Simulation summary

We ran PBEsol on r2SCAN geometries on Sn impurity in copper dialuminide (CuAl2) (I4/mcm) (chemical-potential range limited by precipitation of the pure elements or by vacancies forming spontaneously, without other compounds as competing phases) (remark: the same calculation in r2SCAN missed its lab check; this route is in doubt) and found that its activation energy for Al-vacancy-mediated diffusion at equilibrium under Cu-rich conditions, referenced to the most stable site is 1.74 eV and its equilibrium Ea for Al-vacancy-assisted diffusion from the ground-state site, Al-rich is 2.00 eV.

When Fe impurity in scandium trialuminide (Al3Sc) (Pm-3m) (chemical-potential range limited by precipitation of the pure elements or by vacancies forming spontaneously, without other compounds as competing phases) is calculated with optB86b-vdW on r2SCAN geometries (remark: the same calculation in r2SCAN missed its lab check), the equilibrium Ea for Al-vacancy-assisted diffusion from the ground-state site, Al-rich is 3.04 eV and the activation energy for Al-vacancy-mediated diffusion at equilibrium under Sc-rich conditions, referenced to the most stable site is 2.40 eV.

When Na impurity in titanium trialuminide (TiAl3) (I4/mmm) (chemical-potential range limited by precipitation of the pure elements or by vacancies forming spontaneously, without other compounds as competing phases) is calculated with RPBE on r2SCAN geometries (remark: the same calculation in r2SCAN missed its lab check; this route is in doubt), the activation energy for Al-vacancy-mediated diffusion at equilibrium under Ti-rich conditions, referenced to the most stable site is 2.71 eV and the equilibrium Ea for Al-vacancy-assisted diffusion from the ground-state site, Al-rich is 4.49 eV.